HSE06 run on orthorhombic MgAlGaGeN4 in Ima2, orthorhombic (remark: doubtful: it includes the strain energy of another functional's geometry) finished: energy of mixing from MgGa2GeN4 and MgAl2GeN4 in the Amm2 structure = 0.196 meV/atom